Relaxed structures from a DFT study of Cl substituting for Si at the coincidence interface of C54 TiSi2(001) with N-terminated wurtzite AlN(000-1)

They can include metastable forms and reference structures, such as a clean host or a free molecule. Learned potentials proposed many of the starting structures, and made any amorphous part.

A periodic cell (Al36ClN36Si53Ti27), relaxed in r2SCAN with the first 30 atoms held:
153
Lattice="9.5153 0 0 4.7153 8.2648 0 1.3035 1.5472 25.1302" pbc="T T T"
N 5.257 5.02 20.749
N 11.582 5.033 20.733
N 3.676 2.253 20.753
N 8.428 5.037 20.828
N 9.986 7.765 20.846
N 6.824 7.767 20.883
N 6.841 2.275 20.965
N 10.032 2.282 20.958
N 13.161 7.754 20.977
Al 5.184 3.232 21.401
Al 11.701 3.245 21.384
Al 13.188 5.826 21.388
Al 6.824 5.908 21.403
Al 10.04 5.924 21.361
Al 8.422 8.72 21.412
Al 8.44 3.239 21.493
Al 11.546 8.679 21.51
Al 14.779 8.69 21.547
Si 3.765 4.089 23.588
Si 6.241 5.48 23.874
Si 10.752 5.456 23.879
Si 8.463 9.466 23.87
Ti 6.246 2.646 23.952
Ti 10.914 2.659 24.007
Si 8.569 3.918 23.984
Ti 8.534 6.824 24.014
Ti 13.298 6.858 23.999
Si 6.066 8.249 24.015
Si 11.073 8.272 23.987
Si 13.356 9.537 24.123
Ti 10.871 3.259 0.843
Si 1.427 0.531 0.948
Si 3.675 1.873 0.892
Ti 6.112 3.272 0.945
Si 3.766 4.658 0.94
Ti 8.459 7.4 0.935
Si 6.134 0.523 0.99
Si 8.476 1.865 0.991
Si 8.529 4.667 0.951
Si 6.048 6.023 0.971
Si 10.82 6.004 0.993
Ti 13.232 7.394 1.086
Si 3.789 0.571 3.073
Si 8.547 0.564 3.132
Si 1.331 1.909 3.07
Si 6.085 1.903 3.094
Ti 3.738 3.275 3.079
Ti 8.496 3.293 3.09
Si 10.912 4.641 3.071
Si 6.126 4.684 3.085
Si 3.693 5.985 3.138
Si 8.444 6.039 3.09
Ti 6.091 7.426 3.106
Ti 10.859 7.412 3.12
Ti 2.59 1.286 5.224
Ti 7.338 1.287 5.208
Si 4.985 2.694 5.217
Si 9.741 2.661 5.228
Si 2.53 4.004 5.236
Si 7.327 4.106 5.156
Ti 4.947 5.416 5.241
Ti 9.709 5.415 5.205
Si 7.359 6.819 5.233
Si 12.119 6.789 5.227
Si 9.647 8.156 5.229
Si 4.907 8.152 5.25
Si 7.122 2.803 7.154
Ti 4.903 1.332 7.35
Si 9.731 4.085 7.313
Si 12.036 8.155 7.305
Ti 9.76 1.283 7.417
Si 2.639 2.708 7.377
Si 4.835 4.018 7.399
Ti 7.313 5.421 7.38
Ti 12.137 5.434 7.386
Si 5.001 6.848 7.371
Si 9.725 6.807 7.365
Si 7.293 8.156 7.398
Si 6.033 0.602 9.332
Cl 8.565 1.978 9.425
Ti 10.818 3.265 9.449
Ti 6.244 3.452 9.525
Si 8.664 4.856 9.463
Si 10.953 6.21 9.471
Ti 13.293 7.55 9.486
Si 3.909 4.799 9.624
Si 6.085 6.169 9.556
Ti 8.521 7.43 9.582
Si 6.262 8.711 9.682
Si 3.728 2.188 9.86
Ti 8.506 3.171 11.525
Ti 11.461 8.211 11.54
Si 7.27 5.485 11.551
Ti 9.87 5.7 11.641
Si 5.534 2.385 11.69
Si 12.549 5.841 11.704
Si 8.962 8.58 11.75
Si 14.248 8.959 11.665
Si 11.353 3.612 11.802
N 5.259 3.001 13.423
N 6.777 5.826 13.352
N 5.221 8.586 13.403
N 2.085 3.095 13.513
N 3.655 5.806 13.462
N 8.376 8.613 13.472
N 8.401 3.07 13.574
N 11.611 8.528 13.641
N 9.933 5.842 13.713
Al 5.235 4.875 13.939
Al 6.791 7.659 13.939
Al 3.658 2.165 14.041
Al 9.984 2.16 14.034
Al 8.369 4.893 14.047
Al 6.88 2.089 14.068
Al 11.542 4.959 14.093
Al 13.179 7.644 14.056
Al 10.006 7.669 14.086
N 3.663 2.19 15.928
N 10.015 2.172 15.935
N 5.243 4.922 15.866
N 6.801 7.694 15.865
N 6.841 2.175 15.962
N 8.367 4.928 15.961
N 11.595 4.941 15.975
N 9.972 7.722 15.982
N 13.193 7.684 15.952
Al 2.071 3.104 16.495
Al 5.268 3.101 16.481
Al 8.417 3.101 16.507
Al 3.675 5.863 16.486
Al 6.81 5.871 16.472
Al 9.966 5.872 16.451
Al 5.236 8.615 16.52
Al 8.381 8.613 16.486
Al 11.583 8.612 16.505
N 5.273 3.136 18.373
N 8.434 3.129 18.428
N 11.587 3.131 18.38
N 6.825 5.915 18.366
N 9.988 5.903 18.356
N 13.186 5.909 18.373
N 8.385 8.644 18.379
N 11.592 8.651 18.432
N 14.745 8.655 18.434
Al 3.673 2.221 18.895
Al 5.253 4.983 18.897
Al 8.416 4.99 18.923
Al 11.581 4.99 18.865
Al 9.985 7.733 18.932
Al 6.848 2.225 18.998
Al 10.023 2.229 19.011
Al 6.816 7.736 18.98
Al 13.168 7.729 19.013

A slab (Al36ClN36Si53Ti27, net moment 5 μB), relaxed in r2SCAN with the first 30 atoms held:
153
Lattice="9.5153 0 0 4.7153 8.2648 0 0 0 36.82" pbc="T T F"
N 11.582 5.033 13.535
N 3.676 2.253 13.556
N 5.257 5.02 13.551
N 8.428 5.037 13.63
N 9.986 7.765 13.648
N 6.824 7.767 13.685
N 6.841 2.275 13.767
N 10.032 2.282 13.76
N 13.161 7.754 13.779
Al 3.707 0.455 14.214
Al 2.186 3.245 14.186
Al 5.184 3.232 14.203
Al 3.673 5.826 14.19
Al 6.824 5.908 14.205
Al 10.04 5.924 14.163
Al 0.548 0.425 14.349
Al 6.831 0.414 14.312
Al 8.44 3.239 14.296
Si 3.765 4.089 16.39
Si 3.748 1.201 16.672
Si 6.241 5.48 16.676
Si 10.752 5.456 16.682
Si 6.358 0.007 16.789
Ti 6.246 2.646 16.754
Ti 10.914 2.659 16.809
Si 8.569 3.918 16.786
Ti 8.534 6.824 16.816
Ti 13.298 6.858 16.801
Si 6.066 8.249 16.817
Si 8.641 1.272 16.925
N 3.696 0.432 6.53
N 8.441 3.187 6.501
N 3.669 5.942 6.547
N 0.526 0.437 6.556
N 6.869 0.432 6.555
N 2.096 3.186 6.564
N 5.265 3.187 6.577
N 6.841 5.941 6.559
N 10.013 5.938 6.578
Al 3.642 2.225 6.866
Al 6.912 2.297 6.881
Al 10.008 2.321 6.86
Al 8.395 4.972 6.864
Al 11.654 5.005 6.869
Al 5.234 5.07 6.871
Al 13.173 7.72 6.883
Al 6.877 7.773 6.862
Al 9.948 7.809 6.882
N 6.842 2.248 8.829
N 10.021 2.239 8.834
N 3.698 2.281 8.842
N 5.267 4.997 8.842
N 8.436 5.028 8.836
N 11.573 5.024 8.846
N 6.791 7.783 8.831
N 10.029 7.77 8.831
N 13.168 7.815 8.829
Al 3.69 0.428 9.231
Al 3.665 5.951 9.218
Al 0.517 0.437 9.348
Al 6.874 0.435 9.345
Al 2.085 3.178 9.252
Al 5.275 3.177 9.317
Al 8.442 3.177 9.264
Al 6.841 5.947 9.271
Al 10.006 5.944 9.311
N 3.693 0.416 11.196
N 2.082 3.177 11.206
N 5.285 3.175 11.235
N 3.671 5.964 11.188
N 6.847 5.952 11.212
N 10.001 5.952 11.223
N 0.515 0.435 11.294
N 6.877 0.437 11.29
N 8.438 3.177 11.253
Al 11.599 5.026 11.628
Al 3.679 2.254 11.653
Al 5.258 5.029 11.65
Al 8.423 5.027 11.694
Al 6.833 7.773 11.733
Al 9.986 7.777 11.714
Al 6.856 2.273 11.765
Al 10.032 2.275 11.755
Al 13.173 7.762 11.775
Si 4.938 3.347 18.814
Ti 12.133 4.732 18.782
Ti 5.009 0.6 18.872
Si 2.695 1.996 18.879
Si 7.398 1.992 18.925
Si 9.736 3.334 18.931
Ti 7.374 4.737 18.893
Si 5.032 6.124 18.87
Si 9.794 6.128 18.888
Si 7.313 7.484 18.911
Si 12.086 7.476 18.917
Ti 9.779 0.6 19.031
Ti 2.627 0.612 21.046
Ti 7.404 0.593 21.049
Si 5.049 2.016 21.001
Si 7.352 3.342 21.05
Si 2.582 3.357 20.994
Ti 5.008 4.717 21.006
Ti 9.747 4.748 21.041
Si 7.401 6.126 21.045
Si 12.162 6.094 20.996
Si 9.7 7.483 21.024
Si 9.796 2.02 21.093
Si 4.957 7.432 21.077
Si 6.156 1.285 23.149
Ti 3.809 2.665 23.136
Si 3.783 5.421 23.122
Ti 10.938 6.804 23.133
Si 1.409 1.258 23.21
Ti 8.57 2.662 23.2
Si 6.212 4.058 23.172
Si 10.98 4.053 23.154
Si 8.525 5.417 23.168
Ti 6.182 6.797 23.189
Si 8.587 8.191 23.158
Si 13.343 8.185 23.168
Si 3.809 4.088 25.226
Si 10.889 5.423 25.244
Si 8.615 1.233 25.343
Si 3.785 1.254 25.278
Ti 6.215 2.652 25.323
Ti 10.954 2.678 25.322
Si 8.573 4.085 25.302
Si 6.139 5.398 25.323
Ti 8.524 6.806 25.316
Ti 13.322 6.796 25.282
Si 10.951 8.196 25.256
Si 6.216 8.194 25.384
Ti 5.069 0.692 27.421
Si 2.703 1.918 27.439
Si 4.852 3.436 27.356
Si 9.712 3.431 27.436
Ti 12.118 4.695 27.377
Si 9.711 6.159 27.404
Si 12.093 7.479 27.376
Si 7.54 1.904 27.497
Ti 7.308 4.633 27.468
Si 4.99 6.08 27.478
Ti 9.808 0.601 27.591
Si 7.414 7.448 27.636
Si 6.055 2.682 29.177
Si 11.071 2.829 29.319
Si 13.004 6.413 29.332
Si 9.423 7.561 29.523
Ti 7.049 0.378 29.618
Ti 10.664 5.305 29.571
Ti 8.521 3.011 29.682
Si 8.141 5.622 29.655
Cl 8.38 1.321 31.4

A slab (Al36ClN36Si53Ti27, net moment 5 μB), relaxed in r2SCAN with the first 30 atoms held:
153
Lattice="9.5153 0 0 4.7153 8.2648 0 0 0 36.82" pbc="T T F"
N 11.582 5.033 13.535
N 3.676 2.253 13.556
N 5.257 5.02 13.551
N 8.428 5.037 13.63
N 9.986 7.765 13.648
N 6.824 7.767 13.685
N 6.841 2.275 13.767
N 10.032 2.282 13.76
N 13.161 7.754 13.779
Al 3.707 0.455 14.214
Al 2.186 3.245 14.186
Al 5.184 3.232 14.203
Al 3.673 5.826 14.19
Al 6.824 5.908 14.205
Al 10.04 5.924 14.163
Al 0.548 0.425 14.349
Al 6.831 0.414 14.312
Al 8.44 3.239 14.296
Si 3.765 4.089 16.39
Si 3.748 1.201 16.672
Si 6.241 5.48 16.676
Si 10.752 5.456 16.682
Si 6.358 0.007 16.789
Ti 6.246 2.646 16.754
Ti 10.914 2.659 16.809
Si 8.569 3.918 16.786
Ti 8.534 6.824 16.816
Ti 13.298 6.858 16.801
Si 6.066 8.249 16.817
Si 8.641 1.272 16.925
N 3.695 0.433 6.529
N 8.44 3.188 6.499
N 3.667 5.942 6.545
N 0.525 0.437 6.555
N 6.868 0.433 6.554
N 2.095 3.186 6.565
N 5.264 3.186 6.576
N 6.84 5.942 6.559
N 10.013 5.94 6.577
Al 3.639 2.226 6.864
Al 6.912 2.297 6.88
Al 10.008 2.323 6.858
Al 8.398 4.971 6.865
Al 11.654 5.004 6.867
Al 5.229 5.069 6.872
Al 13.172 7.72 6.882
Al 6.876 7.778 6.863
Al 9.946 7.81 6.882
N 6.843 2.248 8.828
N 10.02 2.238 8.833
N 3.7 2.28 8.842
N 5.269 4.998 8.841
N 8.435 5.029 8.834
N 11.573 5.026 8.845
N 6.791 7.781 8.829
N 10.029 7.77 8.83
N 13.169 7.815 8.828
Al 3.691 0.428 9.23
Al 2.085 3.178 9.247
Al 3.665 5.951 9.218
Al 0.516 0.438 9.348
Al 6.875 0.435 9.345
Al 5.275 3.176 9.316
Al 8.442 3.177 9.264
Al 6.842 5.947 9.277
Al 10.007 5.944 9.311
N 3.693 0.416 11.195
N 2.083 3.177 11.203
N 5.286 3.175 11.234
N 3.672 5.964 11.187
N 6.847 5.952 11.214
N 10.001 5.952 11.223
N 0.516 0.434 11.293
N 6.878 0.437 11.289
N 8.438 3.177 11.252
Al 11.599 5.025 11.628
Al 3.678 2.255 11.652
Al 5.258 5.029 11.651
Al 8.423 5.026 11.695
Al 6.833 7.774 11.734
Al 9.986 7.777 11.714
Al 6.856 2.273 11.765
Al 10.033 2.275 11.755
Al 13.174 7.762 11.775
Si 4.939 3.348 18.816
Ti 12.135 4.733 18.783
Ti 5.009 0.597 18.873
Si 2.697 1.998 18.877
Si 7.396 1.99 18.922
Si 9.739 3.337 18.931
Ti 7.373 4.739 18.89
Si 5.033 6.127 18.87
Si 9.794 6.126 18.892
Si 7.311 7.481 18.909
Si 12.082 7.47 18.92
Ti 9.779 0.599 19.026
Ti 2.631 0.61 21.039
Ti 7.407 0.592 21.046
Si 5.041 2.017 20.997
Si 7.352 3.342 21.038
Si 2.582 3.355 21.002
Ti 5.001 4.724 21.008
Ti 9.75 4.745 21.049
Si 7.402 6.13 21.042
Si 12.17 6.094 21.01
Si 9.708 7.481 21.033
Si 9.796 2.015 21.086
Si 4.95 7.436 21.075
Si 6.16 1.284 23.12
Ti 3.817 2.678 23.148
Si 6.217 4.071 23.143
Si 1.417 1.279 23.188
Ti 8.57 2.678 23.184
Si 10.998 4.046 23.172
Si 3.772 5.395 23.162
Si 8.525 5.418 23.177
Ti 6.176 6.8 23.178
Ti 10.935 6.773 23.156
Si 8.573 8.188 23.159
Si 13.34 8.186 23.171
Ti 6.168 2.669 25.248
Si 10.921 8.207 25.225
Si 3.783 1.28 25.27
Si 8.563 1.278 25.318
Ti 10.952 2.658 25.344
Si 3.846 4.069 25.346
Si 8.587 4.074 25.318
Si 6.186 5.376 25.282
Si 10.958 5.39 25.345
Ti 8.567 6.815 25.324
Ti 13.341 6.801 25.303
Si 6.183 8.201 25.322
Si 12.047 7.596 27.303
Ti 4.992 0.595 27.384
Si 7.328 2.02 27.357
Si 4.949 3.338 27.412
Si 5.125 5.98 27.408
Ti 9.757 0.599 27.521
Si 2.693 1.874 27.497
Si 9.685 3.377 27.462
Si 9.832 6.148 27.471
Si 7.289 7.549 27.458
Ti 7.434 4.753 27.551
Ti 12.139 4.746 27.651
Si 3.962 6.909 29.204
Si 10.794 2.38 29.354
Si 8.418 6.768 29.438
Ti 10.968 7.453 29.529
Ti 8.259 2.378 29.594
Ti 9.921 4.747 29.639
Si 7.428 4.72 30.139
Si 12.249 5.355 30.302
Cl 6.775 1.057 31.029

A slab (Al36N36Si54Ti27, net moment 3.9 μB), relaxed in r2SCAN with the first 30 atoms held:
153
Lattice="9.5153 0 0 4.7153 8.2648 0 0 0 36.82" pbc="T T F"
N 11.582 5.033 13.535
N 3.676 2.253 13.556
N 5.257 5.02 13.551
N 8.428 5.037 13.63
N 9.986 7.765 13.648
N 6.824 7.767 13.685
N 6.841 2.275 13.767
N 10.032 2.282 13.76
N 13.161 7.754 13.779
Al 3.707 0.455 14.214
Al 2.186 3.245 14.186
Al 5.184 3.232 14.203
Al 3.673 5.826 14.19
Al 6.824 5.908 14.205
Al 10.04 5.924 14.163
Al 0.548 0.425 14.349
Al 6.831 0.414 14.312
Al 8.44 3.239 14.296
Si 3.765 4.089 16.39
Si 3.748 1.201 16.672
Si 6.241 5.48 16.676
Si 10.752 5.456 16.682
Si 6.358 0.007 16.789
Ti 6.246 2.646 16.754
Ti 10.914 2.659 16.809
Si 8.569 3.918 16.786
Ti 8.534 6.824 16.816
Ti 13.298 6.858 16.801
Si 6.066 8.249 16.817
Si 8.641 1.272 16.925
N 3.696 0.432 6.529
N 8.441 3.187 6.5
N 3.669 5.942 6.546
N 0.526 0.437 6.556
N 6.869 0.432 6.555
N 2.096 3.186 6.564
N 5.265 3.187 6.576
N 6.841 5.941 6.559
N 10.013 5.939 6.577
Al 3.642 2.225 6.865
Al 6.912 2.297 6.88
Al 10.008 2.322 6.859
Al 8.395 4.972 6.864
Al 11.655 5.005 6.869
Al 5.234 5.07 6.87
Al 13.173 7.72 6.882
Al 6.877 7.774 6.862
Al 9.947 7.809 6.881
N 6.842 2.248 8.828
N 10.021 2.239 8.833
N 3.698 2.281 8.841
N 5.267 4.997 8.842
N 8.436 5.028 8.835
N 11.573 5.025 8.845
N 6.791 7.783 8.83
N 10.029 7.77 8.83
N 13.168 7.815 8.829
Al 3.69 0.428 9.231
Al 3.665 5.951 9.218
Al 0.517 0.438 9.348
Al 6.874 0.435 9.345
Al 2.085 3.178 9.252
Al 5.275 3.177 9.316
Al 8.442 3.177 9.264
Al 6.841 5.947 9.271
Al 10.006 5.944 9.311
N 3.693 0.416 11.196
N 2.082 3.177 11.205
N 5.286 3.175 11.234
N 3.671 5.964 11.188
N 6.847 5.952 11.212
N 10.001 5.952 11.223
N 0.515 0.435 11.294
N 6.877 0.437 11.29
N 8.438 3.177 11.253
Al 11.599 5.026 11.629
Al 3.679 2.254 11.653
Al 5.259 5.029 11.65
Al 8.423 5.027 11.694
Al 6.833 7.773 11.733
Al 9.986 7.777 11.714
Al 6.856 2.273 11.764
Al 10.032 2.275 11.756
Al 13.174 7.762 11.775
Si 4.942 3.349 18.821
Ti 12.135 4.735 18.781
Ti 5.009 0.602 18.871
Si 2.698 2 18.873
Si 7.398 1.992 18.928
Si 9.738 3.336 18.929
Ti 7.375 4.737 18.892
Si 5.035 6.124 18.876
Si 9.793 6.128 18.887
Si 7.312 7.479 18.909
Si 12.084 7.476 18.92
Ti 9.78 0.597 19.029
Ti 2.628 0.614 21.031
Si 5.05 2.015 21.002
Si 2.586 3.357 20.991
Ti 5.007 4.72 21.023
Ti 9.748 4.747 21.039
Si 7.402 6.131 21.042
Si 12.174 6.093 21.005
Si 9.711 7.483 21.018
Ti 7.408 0.592 21.055
Si 9.79 2.02 21.087
Si 7.346 3.344 21.054
Si 4.955 7.435 21.084
Ti 3.825 2.683 23.134
Si 10.986 4.042 23.147
Ti 10.942 6.792 23.134
Si 8.577 8.182 23.13
Si 1.42 1.281 23.177
Si 6.166 1.291 23.152
Ti 8.567 2.679 23.199
Si 6.231 4.089 23.202
Si 3.779 5.412 23.159
Si 8.524 5.407 23.168
Ti 6.186 6.794 23.19
Si 13.348 8.193 23.186
Si 3.817 1.252 25.218
Si 10.936 5.385 25.248
Si 10.977 8.184 25.233
Si 8.564 1.278 25.332
Ti 6.192 2.663 25.326
Ti 10.964 2.673 25.326
Si 3.873 4.088 25.291
Si 8.546 4.098 25.347
Ti 8.549 6.813 25.286
Ti 13.338 6.799 25.323
Si 6.192 8.206 25.312
Si 6.136 5.413 25.402
Ti 5.031 0.593 27.34
Si 9.82 6.105 27.344
Si 2.81 1.892 27.384
Ti 12.12 4.653 27.446
Si 12.122 7.419 27.419
Ti 9.838 0.698 27.48
Si 7.379 1.942 27.474
Si 4.974 3.426 27.494
Si 9.676 3.394 27.456
Si 7.297 7.535 27.456
Si 4.93 6.196 27.646
Ti 7.404 4.756 27.65
Si 1.623 2.655 29.239
Si 8.577 6.847 29.351
Ti 6.534 0.246 29.48
Si 6.25 2.962 29.475
Ti 10.171 4.921 29.538
Ti 8.695 2.345 29.634
Si 12.442 6.126 29.564
Si 13.762 8.015 29.719
Si 7.708 4.699 30.326

A slab (Al36ClN36Si53Ti27, net moment 5 μB), relaxed in r2SCAN with the first 30 atoms held:
153
Lattice="9.5153 0 0 4.7153 8.2648 0 0 0 36.82" pbc="T T F"
N 11.582 5.033 13.535
N 3.676 2.253 13.556
N 5.257 5.02 13.551
N 8.428 5.037 13.63
N 9.986 7.765 13.648
N 6.824 7.767 13.685
N 6.841 2.275 13.767
N 10.032 2.282 13.76
N 13.161 7.754 13.779
Al 3.707 0.455 14.214
Al 2.186 3.245 14.186
Al 5.184 3.232 14.203
Al 3.673 5.826 14.19
Al 6.824 5.908 14.205
Al 10.04 5.924 14.163
Al 0.548 0.425 14.349
Al 6.831 0.414 14.312
Al 8.44 3.239 14.296
Si 3.765 4.089 16.39
Si 3.748 1.201 16.672
Si 6.241 5.48 16.676
Si 10.752 5.456 16.682
Si 6.358 0.007 16.789
Ti 6.246 2.646 16.754
Ti 10.914 2.659 16.809
Si 8.569 3.918 16.786
Ti 8.534 6.824 16.816
Ti 13.298 6.858 16.801
Si 6.066 8.249 16.817
Si 8.641 1.272 16.925
N 3.696 0.432 6.53
N 8.441 3.187 6.499
N 3.669 5.942 6.545
N 0.527 0.437 6.556
N 6.869 0.432 6.555
N 2.096 3.186 6.565
N 5.265 3.187 6.576
N 6.841 5.941 6.559
N 10.013 5.938 6.577
Al 3.642 2.225 6.866
Al 6.912 2.297 6.88
Al 10.008 2.322 6.859
Al 8.395 4.972 6.863
Al 11.655 5.005 6.869
Al 5.234 5.071 6.87
Al 13.173 7.72 6.882
Al 6.878 7.773 6.862
Al 9.948 7.809 6.882
N 6.842 2.248 8.828
N 10.021 2.239 8.833
N 3.698 2.281 8.842
N 5.267 4.997 8.842
N 8.436 5.027 8.835
N 11.573 5.025 8.845
N 6.79 7.783 8.83
N 10.029 7.77 8.83
N 13.168 7.815 8.829
Al 3.69 0.428 9.23
Al 3.666 5.951 9.218
Al 0.517 0.438 9.348
Al 6.874 0.435 9.345
Al 2.085 3.178 9.252
Al 5.275 3.177 9.317
Al 8.442 3.177 9.265
Al 6.841 5.947 9.271
Al 10.006 5.944 9.311
N 3.693 0.417 11.195
N 2.083 3.177 11.205
N 5.286 3.175 11.235
N 3.671 5.963 11.188
N 6.847 5.952 11.211
N 10.001 5.952 11.223
N 0.515 0.435 11.294
N 6.877 0.437 11.29
N 8.438 3.177 11.253
Al 11.599 5.026 11.629
Al 3.679 2.254 11.653
Al 5.259 5.029 11.65
Al 8.423 5.027 11.694
Al 6.833 7.773 11.733
Al 9.986 7.777 11.714
Al 6.856 2.273 11.765
Al 10.032 2.275 11.756
Al 13.173 7.762 11.775
Si 4.939 3.346 18.816
Ti 12.134 4.734 18.784
Ti 5.008 0.599 18.874
Si 2.696 1.997 18.877
Si 7.399 1.991 18.926
Si 9.736 3.337 18.931
Ti 7.373 4.736 18.89
Si 5.035 6.125 18.871
Si 9.793 6.129 18.889
Si 7.311 7.48 18.91
Si 12.086 7.475 18.919
Ti 9.779 0.599 19.028
Ti 2.631 0.613 21.038
Si 5.054 2.016 21.007
Si 2.588 3.355 20.992
Ti 5.008 4.716 21.009
Ti 9.746 4.748 21.044
Si 7.407 6.128 21.044
Si 12.165 6.095 21.003
Si 9.7 7.48 21.028
Ti 7.402 0.593 21.05
Si 9.785 2.021 21.087
Si 7.348 3.34 21.052
Si 4.957 7.431 21.073
Ti 3.816 2.661 23.142
Si 10.977 4.033 23.141
Si 3.789 5.393 23.129
Ti 10.94 6.806 23.145
Si 1.418 1.282 23.177
Si 6.156 1.283 23.163
Ti 8.565 2.68 23.209
Si 6.224 4.063 23.18
Si 8.52 5.41 23.18
Ti 6.177 6.789 23.185
Si 8.58 8.195 23.158
Si 13.35 8.203 23.156
Si 10.944 5.383 25.221
Ti 13.331 6.784 25.242
Si 3.798 1.247 25.302
Si 8.569 1.245 25.326
Ti 6.19 2.654 25.334
Ti 10.962 2.679 25.324
Si 3.857 4.063 25.259
Ti 8.538 6.821 25.305
Si 6.183 8.229 25.296
Si 10.965 8.198 25.304
Si 8.546 4.091 25.369
Si 6.164 5.403 25.367
Si 9.865 6.109 27.298
Si 2.71 1.912 27.447
Ti 12.141 4.673 27.381
Si 4.988 6.092 27.421
Si 12.179 7.396 27.36
Si 7.177 7.539 27.433
Ti 5.029 0.576 27.516
Si 7.473 1.958 27.466
Si 4.889 3.328 27.47
Si 9.722 3.419 27.476
Ti 9.757 0.651 27.564
Ti 7.382 4.741 27.662
Si 8.58 7.018 29.227
Si 6.021 2.368 29.343
Si 1.477 2.544 29.43
Ti 10.319 5.097 29.495
Ti 7.309 0.179 29.561
Ti 8.493 2.828 29.683
Si 9.745 0.653 30.158
Si 7.888 5.164 30.319
Cl 11.638 6.503 31.015

A slab (Al36ClN36Si53Ti27, net moment 5.7 μB), relaxed in r2SCAN with the first 30 atoms held:
153
Lattice="9.5153 0 0 4.7153 8.2648 0 0 0 36.82" pbc="T T F"
N 11.582 5.033 13.535
N 3.676 2.253 13.556
N 5.257 5.02 13.551
N 8.428 5.037 13.63
N 9.986 7.765 13.648
N 6.824 7.767 13.685
N 6.841 2.275 13.767
N 10.032 2.282 13.76
N 13.161 7.754 13.779
Al 3.707 0.455 14.214
Al 2.186 3.245 14.186
Al 5.184 3.232 14.203
Al 3.673 5.826 14.19
Al 6.824 5.908 14.205
Al 10.04 5.924 14.163
Al 0.548 0.425 14.349
Al 6.831 0.414 14.312
Al 8.44 3.239 14.296
Si 3.765 4.089 16.39
Si 3.748 1.201 16.672
Si 6.241 5.48 16.676
Si 10.752 5.456 16.682
Si 6.358 0.007 16.789
Ti 6.246 2.646 16.754
Ti 10.914 2.659 16.809
Si 8.569 3.918 16.786
Ti 8.534 6.824 16.816
Ti 13.298 6.858 16.801
Si 6.066 8.249 16.817
Si 8.641 1.272 16.925
Cl 3.671 5.936 4.606
N 3.668 5.943 6.404
N 0.528 0.425 6.545
N 3.697 0.432 6.548
N 6.867 0.434 6.492
N 2.096 3.184 6.547
N 6.842 5.943 6.535
N 5.261 3.185 6.566
N 8.44 3.187 6.552
N 10.015 5.95 6.566
Al 6.877 7.743 6.846
Al 10.009 7.846 6.844
Al 3.627 2.237 6.853
Al 6.859 2.203 6.872
Al 10.072 2.293 6.877
Al 5.318 5.045 6.881
Al 8.376 5.047 6.876
Al 11.589 4.955 6.882
Al 13.113 7.826 6.872
N 9.992 2.242 8.828
N 3.709 2.273 8.838
N 6.859 2.285 8.826
N 5.217 5.014 8.814
N 8.45 4.998 8.829
N 11.61 5.059 8.815
N 6.792 7.8 8.827
N 10.004 7.758 8.83
N 13.189 7.761 8.805
Al 3.692 0.425 9.235
Al 2.092 3.182 9.205
Al 6.835 5.952 9.214
Al 0.514 0.426 9.344
Al 6.872 0.427 9.256
Al 5.271 3.184 9.311
Al 8.438 3.176 9.335
Al 10.012 5.95 9.305
Al 3.668 5.957 9.335
N 3.691 0.418 11.201
N 2.079 3.18 11.18
N 5.286 3.18 11.228
N 6.846 5.948 11.182
N 10.004 5.946 11.217
N 3.67 5.961 11.234
N 0.511 0.434 11.288
N 6.881 0.436 11.252
N 8.439 3.177 11.278
Al 3.676 2.256 11.647
Al 11.59 5.017 11.646
Al 5.27 5.026 11.665
Al 8.421 5.032 11.698
Al 6.833 7.77 11.725
Al 9.992 7.78 11.698
Al 6.851 2.264 11.76
Al 10.038 2.272 11.762
Al 13.167 7.776 11.787
Si 4.942 3.348 18.817
Ti 12.135 4.734 18.779
Ti 5.008 0.6 18.871
Si 2.696 1.997 18.873
Si 7.398 1.99 18.928
Si 9.738 3.334 18.929
Ti 7.374 4.736 18.894
Si 5.034 6.125 18.874
Si 9.794 6.128 18.886
Si 7.312 7.478 18.91
Si 12.085 7.475 18.919
Ti 9.78 0.596 19.031
Ti 2.629 0.613 21.033
Si 5.05 2.014 20.997
Si 2.587 3.357 20.985
Ti 5.008 4.717 21.013
Ti 9.746 4.748 21.037
Si 7.402 6.131 21.047
Si 12.172 6.093 21
Si 9.706 7.48 21.019
Ti 7.408 0.592 21.055
Si 9.79 2.02 21.089
Si 7.348 3.341 21.055
Si 4.957 7.432 21.087
Si 6.16 1.295 23.149
Ti 3.82 2.674 23.128
Si 10.982 4.038 23.133
Si 3.787 5.407 23.145
Ti 10.944 6.799 23.131
Si 8.582 8.189 23.138
Si 1.419 1.278 23.181
Ti 8.568 2.671 23.206
Si 6.225 4.076 23.19
Si 8.525 5.404 23.171
Ti 6.184 6.795 23.202
Si 13.347 8.196 23.185
Si 3.806 1.253 25.245
Si 10.954 5.384 25.218
Si 10.951 8.195 25.238
Ti 6.201 2.658 25.326
Ti 10.976 2.678 25.309
Si 3.869 4.071 25.263
Si 8.558 4.085 25.34
Ti 8.521 6.813 25.287
Ti 13.336 6.789 25.301
Si 6.175 8.233 25.337
Si 8.58 1.272 25.356
Si 6.148 5.39 25.385
Si 9.821 6.098 27.277
Ti 5.047 0.61 27.399
Si 2.767 1.879 27.394
Ti 12.126 4.649 27.414
Si 12.082 7.454 27.361
Si 7.426 1.948 27.496
Si 9.724 3.39 27.454
Si 4.984 3.47 27.462
Si 7.255 7.546 27.465
Ti 9.768 0.628 27.58
Ti 7.439 4.749 27.618
Si 4.939 6.082 27.577
Si 1.62 2.648 29.298
Si 8.572 6.859 29.313
Si 6.254 3.001 29.435
Si 12.802 6.388 29.381
Ti 6.876 0.396 29.476
Ti 10.3 5.027 29.456
Ti 8.692 2.577 29.653
Si 7.782 4.856 30.322
